Simulation summary

Compound & Case & Theory & Quadrupole coupling eQVzz/h of ⁶⁷Zn [MHz] & Net spin on the atom (in its Voronoi cell) [electrons] \\
\hline
zinc monoxide & Zn monovacancy, charge 0, spin 1, about Cs symmetry, nucleus: Zn with 4 O at 1.94 to 2.00 Å, 2.0 Å from the atom with the most spin, mean of 2 alike, the higher in isotropic coupling's size of 2 such & DD-PBE0 on HSE06 geometries & 16.5 & 0.006 \\